DFT results

## LaHfFe4Si4 (space group C2/m)
DFT-PBE results
electronic density of states near the Fermi level (within about 0.2 eV): 0.763 states/eV per atom

## HfTiAg (space group I4mm), -1% biaxial strain in the (100) plane
DFT-PBEsol results
electronic density of states near the Fermi level (within about 0.2 eV): 0.488 states/eV per atom
mean Fermi velocity ⟨vF⟩: 4.084 10⁵ m/s
energy relative to the unstrained structure: 2.420 meV per atom
half-trace of the in-plane stress tensor (compression negative): -2.075 GPa

## LuNi2 Laves phase, -1.6% uniaxial strain along [001]
DFT (r2SCAN) results
electronic density of states near the Fermi level (within about 0.2 eV): 0.610 states/eV per atom

## ordered Hf0.5Zr0.5N (space group C2/m)
DFT-PBE results
electronic density of states near the Fermi level (within about 0.2 eV): 0.310 states/eV per atom

## Au4Ag (space group C2/m), +0.5% uniaxial strain along [010]
DFT-PBE results
electronic density of states near the Fermi level (within about 0.2 eV): 0.273 states/eV per atom

## ScNbSi2 (space group Pmc2_1), -0.5% biaxial strain in the (001) plane
DFT (LDA) results
electronic density of states near the Fermi level (within about 0.2 eV): 0.267 states/eV per atom

## ReCl6 (space group R-3), -2% uniaxial strain along [0001]
DFT (LDA) results
electronic density of states near the Fermi level (within about 0.2 eV): 0.730 states/eV per atom
maximum spin magnetic moment on a single atom: 0.000 μ_B

## InBNSb (space group Cm), at 1.5 GPa
DFT (LDA) results
electronic density of states near the Fermi level (within about 0.2 eV): 0.304 states/eV per atom
mean Fermi velocity ⟨vF⟩: 7.209 10⁵ m/s

## ordered Hf0.5Ti0.5Te2 (space group P-4m2)
revPBE+U results
remark: doubtful
electronic density of states near the Fermi level (within about 0.2 eV): 0.169 states/eV per atom

## TaTe2 (space group R-3m), -1.5% uniaxial strain along [11-20]
DFT (LDA) results
electronic density of states near the Fermi level (within about 0.2 eV): 0.657 states/eV per atom
mean Fermi velocity ⟨vF⟩: 4.918 10⁵ m/s
energy relative to the unstrained structure: 1.879 meV per atom
applied uniaxial stress (σ > 0 for tension): -1.484 GPa

## Ta2Nb3C2N3 (space group Amm2), +2% biaxial strain in the (001) plane
LAK results
electronic density of states near the Fermi level (within about 0.2 eV): 0.498 states/eV per atom

## ordered Zr0.5Ti0.5Si (space group Pmn2_1), -0.5% biaxial strain in the (001) plane
DFT-PBEsol results
electronic density of states near the Fermi level (within about 0.2 eV): 0.292 states/eV per atom
energy relative to the unstrained structure: 1.084 meV per atom
half-trace of the in-plane stress tensor (compression negative): -1.692 GPa

## Mg3CuO4 (space group Pm-3m)
DFT-PBE results
electronic density of states near the Fermi level (within about 0.2 eV): 0.173 states/eV per atom

## TaCrC2 (space group P-6m2), at 5 GPa
RPBE+SOC results
electronic density of states near the Fermi level (within about 0.2 eV): 0.650 states/eV per atom
mean Fermi velocity ⟨vF⟩: 3.578 10⁵ m/s

## Au2CuSn (space group P4mm)
DFT (r2SCAN) results
electronic density of states near the Fermi level (within about 0.2 eV): 0.263 states/eV per atom

## SnBiSbSe4 (space group R3m)
WC results
electronic density of states near the Fermi level (within about 0.2 eV): 0.356 states/eV per atom

## In3Te4 (space group R-3m), +2.4% biaxial strain in the (0001) plane
r2SCAN+rVV10 results
electronic density of states near the Fermi level (within about 0.2 eV): 0.226 states/eV per atom

## B1 TaC
MS2 results
electronic density of states near the Fermi level (within about 0.2 eV): 0.302 states/eV per atom
mean Fermi velocity ⟨vF⟩: 10.03 10⁵ m/s
G_Hill: 226.4 GPa
Young's modulus (Voigt–Reuss–Hill average): 558.1 GPa
C11: 764.9 GPa
C12: 139.6 GPa
observed: shear modulus 220 GPa (B1, 300 K), Young's modulus 540 GPa, C11 550 GPa (B1, single crystal, neutron data), C12 150 GPa (B1, single crystal, neutron data)

## CsCl-type TiCo, -0.75% uniaxial strain along [111]
DFT-PBE results
remark: doubtful
electronic density of states near the Fermi level (within about 0.2 eV): 1.430 states/eV per atom
mean Fermi velocity ⟨vF⟩: 3.094 10⁵ m/s
energy relative to the unstrained structure: 0.359 meV per atom
applied uniaxial stress (σ > 0 for tension): -1.228 GPa

## WRuN (space group P4/nmm), +1.2% uniaxial strain along [100]
DFT (LDA) results
electronic density of states near the Fermi level (within about 0.2 eV): 0.709 states/eV per atom

## CrPI (space group P-6m2)
optB88-vdW results
electronic density of states near the Fermi level (within about 0.2 eV): 0.719 states/eV per atom
near-EF spin polarization: 97.77 %
maximum spin magnetic moment on a single atom: 4.002 μ_B

## ThAu2Al2 (space group P4/nmm), +1.5% biaxial strain in the (110) plane, other dimensions held
DFT (r2SCAN) results
electronic density of states near the Fermi level (within about 0.2 eV): 0.372 states/eV per atom
energy relative to the unstrained structure: 7.753 meV per atom
half-trace of the in-plane stress tensor (compression negative): 3.969 GPa

## ZrCuSiAs (space group P4/nmm), +2% biaxial strain in the (001) plane, other dimensions held
DFT (r2SCAN) results
electronic density of states near the Fermi level (within about 0.2 eV): 0.158 states/eV per atom
energy relative to the unstrained structure: 12.53 meV per atom
half-trace of the in-plane stress tensor (compression negative): 6.023 GPa

## WSi2 (space group Fm-3m)
DFT-PBEsol results
electronic density of states near the Fermi level (within about 0.2 eV): 0.783 states/eV per atom
energy relative to the MoSi2-type phase: 924.7 meV per atom

## P4S3Se3 (space group Cm)
PBE+D3(BJ) results
remark: doubtful
electronic density of states near the Fermi level (within about 0.2 eV): 0.102 states/eV per atom

## ordered Sn0.5Ge0.1Si0.4 (space group R3m), +1% biaxial strain in the (11-20) plane
DFT-PBEsol results
electronic density of states near the Fermi level (within about 0.2 eV): 0.194 states/eV per atom
energy relative to the unstrained structure: 1.479 meV per atom
half-trace of the in-plane stress tensor (compression negative): 0.868 GPa

## Ga2NP (space group P3m1)
PBE+SOC results
electronic density of states near the Fermi level (within about 0.2 eV): 0.087 states/eV per atom

## In2AlBi3 (space group P3m1)
DFT (r2SCAN) results
electronic density of states near the Fermi level (within about 0.2 eV): 0.035 states/eV per atom
G_Hill: 19.10 GPa
Young's modulus (Voigt–Reuss–Hill average): 49.13 GPa
C11: 66.96 GPa
C12: 25.48 GPa
C13: 21.68 GPa

## LuNbSe6, isolated sheet
DFT-PBEsol results
electronic density of states near the Fermi level (within about 0.2 eV): 0.250 states/eV per atom

## Pt2Ni2GeSi3 (space group Pm), -2.4% biaxial strain in the (010) plane
DFT-PBEsol results
electronic density of states near the Fermi level (within about 0.2 eV): 0.256 states/eV per atom
energy relative to the unstrained structure: 10.99 meV per atom
half-trace of the in-plane stress tensor (compression negative): -5.400 GPa

## CuPt-ordered In0.5Ga0.5Sb
DFT (LDA) results
electronic density of states near the Fermi level (within about 0.2 eV): 0.022 states/eV per atom

## Li2PbNAs (space group P4/mmm), +1% biaxial strain in the (001) plane, other dimensions held
WC results
electronic density of states near the Fermi level (within about 0.2 eV): 0.601 states/eV per atom